DFT results

GaCd2CuS4 [Pmn21] / DFT-HSE06 (remark: doubtful) / k (589 nm) 0.034
TlCdZnAgS4 [Aem2] / DFT-r2SCAN / hole effective mass (harmonic mean over directions) 0.264 m0 / total energy with respect to the I-4-ordered phase 4.702 meV atom⁻¹
Pu4LaCo3 [I4/mcm] / PBEsol+SOC / computed E_gap 0.00 eV
CdLa3O [Pm-3m] / MACE-MPA-0 (machine-learned potential) / lowest zone-centre optic mode frequency (negative when imaginary) 39.68 cm⁻¹